Compound & Space group & Case & Functional & Remark & Result & measured \\
\hline
Sc5Rh4Sn & P4/mmm & neutral Rh on the Sc site (site 3 of 3), 40-atom host supercell & r2SCAN & - & density of states within about 0.4 eV of the Fermi energy 0.430 states/eV per atom & - \\
CrAu3 & I4/mmm & neutral Au vacancy (site 2 of 2), 32-atom cell & PBEsol+DMFT & - & max. long-lived d moment (PM state) 4.506 Bohr magnetons; largest instantaneous d-shell moment m_inst 4.566 Bohr magnetons & - \\
La2BiO5 & C2 & neutral La vacancy (site 3 of 4), 32-atom cell & r2SCAN & - & theoretical largest spacing between adjacent energy levels near the Fermi level 1.264 eV; theoretical energy gap between occupied and unoccupied states 1.046 eV & - \\
RhCu2 & P-3m1 & Ag on the Rh site, 1 in every 9 substituted & r2SCAN & - & unit-cell edge length a 2.628 Å; unit cell dimension c 6.282 Å; average of the 12 shortest interatomic distances from the doping site 2.653 Å; change in cell volume per atom 0.942 % & - \\
SrNiCu2(10-10) surface & R-3m & slab thickness = 7.1 Å & r2SCAN & - & density of states within about 0.2 eV of the Fermi energy 0.541 states/eV per atom & - \\
PtNi2CuAl4(110) surface & P4mm & slab thickness = 6.2 Å & MACE-MPA-0 (machine-learned potential) & - & surface energy per unit area 1.23 J m-2 & - \\
MgCuInTe3 & Cm & - & MS0 & - & theoretical minimum vertical band gap 0.708 eV & - \\
BaSi & Pnma & (010) surface, 6.1 Å film & HSE06 & doubtful: it includes the strain energy of another functional's geometry & surface energy per unit area 0.62 J m-2 & - \\
Rh4CoNi4(110) surface & I4/mmm & slab thickness = 10.8 Å & PET-OMat-S (machine-learned potential) & - & surface energy per unit area 2.26 J m-2 & - \\
Si4C & C2 & - & HSE06 & - & theoretical largest spacing between adjacent energy levels near the Fermi level 1.048 eV; theoretical energy gap between occupied and unoccupied states 1.048 eV & Si0.8C0.2 (alloy, amorphous): band gap 2.0 eV (film, plasma-deposited from SiH4 and C2H4) \\
wolframite-type ScTaO4 & P2/c & Pb substituting for Sc, 1 in 4 & r2SCAN & - & energy of substitution 8.15 eV & - \\
Sc6N5 & C2/m & - & PBEsol & - & frequency of the lowest Γ-point optical mode (negative values denote imaginary frequencies) 225.8 cm^-1 & - \\
Sc4Pt2AuAg & R-3m & - & LDA & - & density of states within about 0.2 eV of the Fermi energy 0.747 states/eV per atom & - \\
Ti2Zn5Sn & Pbam & Zr on the Ti site, 1 in every 8 substituted & N12 & doubtful: it includes the strain energy of another functional's geometry & energy of substitution -0.25 eV & - \\
Sn3PtS7Se & Cm & N on the S site (site 4 of 5), 1 in every 14 substituted & LDA & - & total spin moment per cell 1.001 Bohr magnetons; maximum local spin moment 0.469 Bohr magnetons & - \\
NaGaSi(11-20) surface & P63/mmc & slab thickness = 4.1 Å & r2SCAN & - & E_vac − E_VBM 3.31 eV & - \\
zinc monoxide(110) surface & I4cm & slab thickness = 9.0 Å & HSE06 & - & electron affinity (EA) 3.88 eV & ZnO (wurtzite, P63mc): electron affinity 4.35 eV \\
Pd3Sn2S2 & I213 & N on the S site, 1 in every 8 substituted & BEEF-vdW & - & density of states within about 0.4 eV of the Fermi energy 0.355 states/eV per atom & - \\
La7Ni16 & Fmm2 & Pt on the Ni site (6-fold site), 1 in every 32 substituted & r2SCAN & - & energy of substitution -1.49 eV & - \\
ZrAuCu & P-6m2 & Li on the Cu site, 1 in every 12 substituted & PET-OMat-S (machine-learned potential) & - & energy of substitution 0.02 eV & - \\
AgP2VS6 & - & Zn substituting for P in a sheet, 1 in 4 & r2SCAN+D3(BJ)-ATM & not the ground state; doubtful & E_vac − E_VBM 6.15 eV & - \\
La3YNi4O10 & Pm & - & HSE06 & - & theoretical E_gap 3.33 eV & - \\
CrPd2Au6 & C2/m & - & PBEsol & not the ground state & total magnetic moment per atom 0.42 μ_B/atom & - \\
MgAg5Ga6 & C2/m & - & r2SCAN & - & mean atomic volume 17.2 Å^3/atom & - \\